First-principles data

fcc Ar in Fm-3m; r2SCAN+rVV10; V/N 34.1 Å^3/atom
Cs2VCl5Br in I4mm; r2SCAN; net magnetic moment μ 0.11 μ_B/atom
Ba4SbTe2I in F222; HSE06; density ρ 4.944 g/cc; mean NN distance 3.454 Å
Mg3Cu2Zn2P4 in P-3m1, uniaxial [11-20] strain of -2.4%; MVS; electronic density of states near the Fermi level (within about 0.4 eV) 0.042 states/eV per atom